When the (110) surface of Hg4Te3S [P-4m2] is calculated with DFT-r2SCAN, the ionisation energy is 5.30 eV.

We ran DFT-r2SCAN on the (110) surface of zinc-blende CdS [F-43m] and found that its ionisation energy is 6.25 eV. Experimentally, CdS (phase not stated) has an ionisation energy of 6.7 eV (single crystal, (110) face, 1x1 surface).